First-principles data

At the transition-state theory on r2SCAN+rVV10 level, the reaction Si-H + H2 → Si-H + H2 of one molecule with one Si-H bond in hydrogenated amorphous silicon carbonitride (a-SiCN:H, 21 at.% H, Si$_{46}$N$_{32}$C$_{26}$H$_{28}$ cell) (at a representative 1.49 Å Si–H bond, with the attacked Si coordinated by 1 H, 2 N and 1 C, and the leaving H by 1 Si) (remark: not checked against measurements; the glass is a bond-switching model; other bonds change too; this glass's gap and easiest reactions may be those of defects; may be several orders of magnitude too high; no tunnelling or back reaction) shows a decadic logarithm of the rate coefficient in s⁻¹ for a molecule in the site neighbouring the bond at 25 °C of -35.0 and a log₁₀ of the pseudo-first-order rate constant per bond in s⁻¹, in equilibrium with gas at 1 bar and 25 °C of -36.1.